First-principles data

ZrAgZn2 (space group P4/mmm, tetragonal), point defect Al_Zn, 1/16 substitution by HISS -> density of states within about 0.4 eV of the Fermi level 0.419 states/eV per atom
YAu2GaAl (space group P4/nmm, tetragonal), point defect V_Al^{0}, 30-site supercell by HSE -> density of states within about 0.4 eV of the Fermi level 0.411 states/eV per atom